First-principles data

Crystal  Symmetry  Method  Remark  Magnetic moment [μB/atom]
AlCo₅Y₈Zr₄  Immm, #71  r²SCAN  -  0.00
Hf₃N₂Zr  C2/m, #12  r²SCAN  -  0.00
N₁₀OSc₆Ti₆  C2/m, #12  r²SCAN  -  0.00
Ag₄CrSn₃Te₈  R3̄m, #166  r²SCAN  the magnetic order is undecided  0.20
GaO₄Os  C2/m, #12  r²SCAN  -  0.00
Na₂Ti₆O₁₃ (sodium hexatitanate)  C2/m, #12  HSE06  -  0.00
Ga₂N₉W₆  P6̄2m, #189  r²SCAN  -  0.00
Co₄Ge₃Sb₆Se₃  R3̄, #148  r²SCAN+rVV10  -  0.00
Be₈CaN₆  R3̄, #148  r²SCAN  -  0.00
Mn₃O₈Zn₂  R3̄m, #166  r²SCAN+U  the magnetic order is undecided  0.00
Zr2TaC3  Immm  r²SCAN  -  0.00
Bi₃₀In₃₂OSn₂  Pm, #6  r²SCAN+rVV10  -  0.00
AlBr₆Cl₂Pa  Pm, #6  r²SCAN  -  0.00
ilmenite-type zinc metatitanate  -  r²SCANh  -  0.00
OsV₄  R3̄m, #166  r²SCAN  -  0.00
NaPSn  P3m1, #156  r²SCAN+rVV10  -  0.00
B₅BeLa  P4mm, #99  r²SCAN  -  0.00
La₂SiTe₂  P2₁/m, #11  r²SCAN  -  0.00
C₃CaNa  I2₁3, #199  r²SCAN  -  0.00
B₂CsInN₂  C2, #5  r²SCAN+rVV10  -  0.00
BeCu₄  I4/mmm, #139  r²SCAN  -  0.00
Cu₂S₂SiTe₂Zn  C2, #5  r²SCANh  -  0.00
ZrIrBe  P-62m  r²SCAN  -  0.00
BiS₃Sb  Pnma, #62  HSE06+D3  -  0.00